Computed values

Formula & System & Functional & Remark & Mean ICOHP of the intact back bonds to P before the modification (surface In bonded to 1 H of the added atoms) [eV] & Mean ICOHP of the intact back bonds to P after the modification (surface In bonded to 1 H of the added atoms) [eV] \\
\hline
H-covered InP(110) at a coverage of 8.2 H atoms/nm², starting from the clean surface & periodic surface cell, 1.47 nm² in area & r²SCAN+rVV10 & from a provisional projection & -4.89 & -4.25 \\